Simulation summary

r2SCAN meta-GGA run on CsCO2N4 [P-1, No. 2] finished: E(VB) − E(VB−1) = 0.20 eV
r²SCAN+rVV10 run on SrMg5Br12 [C2/m] finished: heat of formation = -1.80 eV atom⁻¹
GW (G₀W₀@r²SCAN) run on Sr(N3)2 [Fddd] finished: calculated band gap = 6.95 eV
r²SCAN+rVV10 run on FrPbBiCl6 [P312, No. 149] finished: electron effective mass in the ab plane = 0.70 m₀, electron effective mass along the c axis = 1.6 m₀